{"formula": "zinc-blende TaC", "xc": "LDA", "density of states within about 0.2 eV of the Fermi level [states/eV per atom]": 0.367, "mean Fermi velocity [10⁵ m/s]": 6.863}
{"formula": "GaAlNP", "sg": "P3m1, trigonal", "case": "neutral Ga vacancy (V_Ga) (next to 1 N and 3 P), biaxial ε∥ = -1%, (0001) plane in the ordered lattice's basis, cell size 32 atoms", "xc": "RPBE", "remark": "doubtful: the moment doesn't fit the electron count, so bands are partly filled on this k-mesh", "calculated gap between filled and empty levels [eV]": 0.000}